Simulation summary

Crystal, System, Theory, Remark, Optical dielectric constant normal to the c-axis, ε∞ (E ∥ c)
wurtzite ZnO with Sc on 12.5% of the cation sites and compensating vacancies on 6.25% of the cation sites, "stress-free, one quasi-random Zn39Sc6O48 cell", r2SCAN meta-GGA, the same calculation in r2SCAN+rVV10 missed its lab check, 4.00, 4.06
cation-deficient wurtzite Zn₀.₆₇Mg₀.₃₃O with 4.17% of cation sites vacant to compensate Sc on 8.33% of cation sites, "no applied stress, one SQS realization with cell contents Zn₂₆Mg₁₆Sc₄O₄₈", DFT (PBEsol), the same calculation in r2SCAN+rVV10 missed its lab check, 3.93, 4.05
wurtzite Zn0.67Mg0.33O with Si on 4.17% of the cation sites and compensating vacancies on 4.17% of the cation sites, "stress-free, one quasi-random Zn28Mg16Si2O48 cell", DFT-LDA, the same calculation in r2SCAN+rVV10 missed its lab check, 3.84, 3.91
wurtzite GaN with Be on 25% of the cation sites and Zr on 25% of the cation sites, "stress-free, one quasi-random Ga24Be12Zr12N48 cell", DFT (PBEsol), the same calculation in r2SCAN+rVV10 missed its lab check, 6.74, 6.92
wz-ZnO with a cation-site Cd concentration of 8.33%, "(0001) film, -2% biaxial strain, one Zn₄₄Cd₄O₄₈ SQS", r2SCAN meta-GGA, the same calculation in r2SCAN+rVV10 missed its lab check, 4.50, 4.67